1. La4In2O in I4/mmm, neutral O vacancy (V(O)), 35 atoms per supercell: r2SCAN meta-GGA average displacement of first-nearest-neighbor atoms away from the defect site -0.116 Å, maximum host-atom displacement 0.185 Å
2. Sr6Sn2O in P2_1/c, neutral Sn vacancy (V(Sn)), 36 atoms per supercell: r2SCAN meta-GGA average displacement of first-nearest-neighbor atoms away from the defect site 0.041 Å, maximum host-atom displacement 0.284 Å
3. SrHfCu4Al2 in P-6m2, neutral Sr vacancy (V(Sr)), 32 atoms per supercell: r2SCAN meta-GGA average displacement of first-nearest-neighbor atoms away from the defect site -0.038 Å, maximum host-atom displacement 0.150 Å
4. Ge5Si2C in Cm, neutral Ge antisite on the Si site (Ge(Si)) (site 2 of 2), 32 atoms per supercell: r2SCAN meta-GGA average displacement of first-nearest-neighbor atoms away from the defect site 0.036 Å, maximum host-atom displacement 0.038 Å
5. AuGa2Se4 in P-42m, neutral Au vacancy (V(Au)), 28 atoms per supercell: r2SCAN meta-GGA average displacement of first-nearest-neighbor atoms away from the defect site -0.467 Å, maximum host-atom displacement 0.908 Å
6. GaAl6Sb7 in R3m, neutral Al vacancy (V(Al)) (site 5 of 6), 42 atoms per supercell: r2SCAN meta-GGA average displacement of first-nearest-neighbor atoms away from the defect site -0.197 Å, maximum host-atom displacement 0.205 Å
7. Mg4Au3Cu in R-3m, neutral Mg antisite on the Cu site (Mg(Cu)), 32 atoms per supercell: r2SCAN meta-GGA average displacement of first-nearest-neighbor atoms away from the defect site 0.115 Å, maximum host-atom displacement 0.124 Å
8. Ti6PdSb2 in P31m, neutral Sb vacancy (V(Sb)), 27 atoms per supercell: r2SCAN meta-GGA average displacement of first-nearest-neighbor atoms away from the defect site -0.038 Å, maximum host-atom displacement 0.126 Å
9. MgCdZnS3 in Cm, neutral Mg antisite on the Cd site (Mg(Cd)), 36 atoms per supercell: r2SCAN meta-GGA average displacement of first-nearest-neighbor atoms away from the defect site -0.080 Å, maximum host-atom displacement 0.083 Å
10. TaFe4Au in F-43m, neutral Ta vacancy (V(Ta)), 24 atoms per supercell: r2SCAN meta-GGA average displacement of first-nearest-neighbor atoms away from the defect site -0.013 Å, maximum host-atom displacement 0.063 Å
11. Ga7Al3 in P-1, neutral Ga vacancy (V(Ga)) (site 3 of 4), 30 atoms per supercell: r2SCAN meta-GGA average displacement of first-nearest-neighbor atoms away from the defect site -0.085 Å, maximum host-atom displacement 0.250 Å
12. InGaWO6 in P-42_1m, neutral W vacancy (V(W)), 36 atoms per supercell: r2SCAN meta-GGA average displacement of first-nearest-neighbor atoms away from the defect site 0.105 Å, maximum host-atom displacement 0.494 Å
13. Sc5As3 in P63/mcm, neutral Sc vacancy (15-fold site), 48-atom cell: r2SCAN meta-GGA average displacement of first-nearest-neighbor atoms away from the defect site -0.024 Å, maximum host-atom displacement 0.159 Å
14. Ti3C2O in C2/m, neutral Ti vacancy (V(Ti)) (site 1 of 2), 36 atoms per supercell: r2SCAN meta-GGA average displacement of first-nearest-neighbor atoms away from the defect site 0.088 Å, maximum host-atom displacement 0.136 Å
15. RuRh2 in I4/mmm, neutral Rh vacancy (V(Rh)), 27 atoms per supercell: r2SCAN meta-GGA average displacement of first-nearest-neighbor atoms away from the defect site -0.007 Å, maximum host-atom displacement 0.039 Å
16. Fe2Co in I4/mmm, neutral Co-on-Fe antisite, 27-atom cell: r2SCAN meta-GGA average displacement of first-nearest-neighbor atoms away from the defect site -0.010 Å, maximum host-atom displacement 0.011 Å
17. LaScRhSi2 in I-4m2, neutral Rh antisite on the Sc site (Rh(Sc)), 25 atoms per supercell: r2SCAN meta-GGA average displacement of first-nearest-neighbor atoms away from the defect site -0.247 Å, maximum host-atom displacement 0.310 Å
18. Ca2PtPdSn4 in Amm2, neutral Pd vacancy (V(Pd)), 32 atoms per supercell: r2SCAN meta-GGA average displacement of first-nearest-neighbor atoms away from the defect site -0.058 Å, maximum host-atom displacement 0.137 Å
19. In5Ga2As2Sb5 in R3m, neutral Sb vacancy (V(Sb)) (site 3 of 5), 42 atoms per supercell: r2SCAN meta-GGA average displacement of first-nearest-neighbor atoms away from the defect site -0.330 Å, maximum host-atom displacement 0.561 Å
20. In2GaSe2S in P3m1, neutral In antisite on the Ga site (In(Ga)) (site 1 of 2), 36 atoms per supercell: r2SCAN+D3(BJ) average displacement of first-nearest-neighbor atoms away from the defect site 0.151 Å, maximum host-atom displacement 0.164 Å
21. ZrNi6Al in P4/mmm, neutral Ni vacancy (next to 4 Al and 8 Ni), 32-atom cell: r2SCAN meta-GGA average displacement of first-nearest-neighbor atoms away from the defect site -0.017 Å, maximum host-atom displacement 0.027 Å
22. WMo3S6Te2 in Pm, neutral S vacancy (V(S)) (site 6 of 6), 24 atoms per supercell: r2SCAN+rVV10 average displacement of first-nearest-neighbor atoms away from the defect site -0.025 Å, maximum host-atom displacement 0.082 Å
23. TiNbSi4 in C2/m, neutral Si vacancy (V(Si)) (next to 1 Nb, 4 Si and 3 Ti), 36 atoms per supercell: r2SCAN meta-GGA average displacement of first-nearest-neighbor atoms away from the defect site -0.011 Å, maximum host-atom displacement 0.143 Å
24. Y3IrRhPtZn3 in P3, neutral Y vacancy (V(Y)), 27 atoms per supercell: r2SCAN meta-GGA average displacement of first-nearest-neighbor atoms away from the defect site -0.049 Å, maximum host-atom displacement 0.264 Å
25. HfWZn4 in F-43m, neutral W vacancy, 24-atom cell: r2SCAN meta-GGA average displacement of first-nearest-neighbor atoms away from the defect site 0.028 Å, maximum host-atom displacement 0.039 Å
26. cuprous telluride (Cu2Te) in C2/m, neutral Cu vacancy (V(Cu)) (9-fold site), 24 atoms per supercell: r2SCAN+D3(BJ) average displacement of first-nearest-neighbor atoms away from the defect site -0.059 Å, maximum host-atom displacement 0.178 Å
27. Hf2SnS4Se2 in P3m1, neutral S vacancy (V(S)) (site 3 of 4), 36 atoms per supercell: r2SCAN+D3(BJ) average displacement of first-nearest-neighbor atoms away from the defect site 0.022 Å, maximum host-atom displacement 0.644 Å
28. Hf5In3 in Cmmm, neutral Hf vacancy (V(Hf)) (site 1 of 3), 32 atoms per supercell: r2SCAN meta-GGA average displacement of first-nearest-neighbor atoms away from the defect site -0.017 Å, maximum host-atom displacement 0.048 Å
29. AgCu2GaS4 in Pmn2_1, neutral Ga vacancy (V(Ga)), 32 atoms per supercell: r2SCAN meta-GGA average displacement of first-nearest-neighbor atoms away from the defect site -0.238 Å, maximum host-atom displacement 0.814 Å
30. RbNa5As2 in Immm, neutral Rb vacancy (V(Rb)), 32 atoms per supercell: r2SCAN meta-GGA average displacement of first-nearest-neighbor atoms away from the defect site -0.087 Å, maximum host-atom displacement 0.267 Å
31. Ge7Si9 in Cm, neutral Si vacancy (V(Si)) (site 4 of 9), 48 atoms per supercell: r2SCAN meta-GGA (remark: doubtful: a label or description may not fit the structure that was computed) average displacement of first-nearest-neighbor atoms away from the defect site -0.561 Å, maximum host-atom displacement 1.930 Å
32. Au8Ag3Ga2 in Cmmm, neutral Ag vacancy (10-fold site), 26-atom cell: r2SCAN meta-GGA average displacement of first-nearest-neighbor atoms away from the defect site -0.031 Å, maximum host-atom displacement 0.087 Å